According to PBE0-D3(BJ) on r2SCAN+rVV10 geometries, the reaction Si-C + HF → Si-F + H-C of one molecule with one Si-C bond in SiBCN (amorphous, 8 at% H, model formula Si₂₈B₂₄N₅₄C₈H₁₀) (site-averaged over 3 representative bonds) (remark: the same calculation in r2SCAN+rVV10 missed its lab check on reaction energies; the glass is a bond-switching model; this glass's gap and easiest reactions may be those of defects; many such bonds gave no path) has a reaction energy (from the free gas and the empty glass, negative if favourable) of -0.09 eV.